Simulation summary

Compound  System  Functional  Remark  Interatomic potential at 1.8 Å [eV]  Interatomic potential at 2 Å [eV]
an isolated pair of neutral Sc and Ti atoms  lowest electronic state found, relative to the separate atoms  scalar-relativistic Hartree-Fock  not checked against measurements  5.303  3.367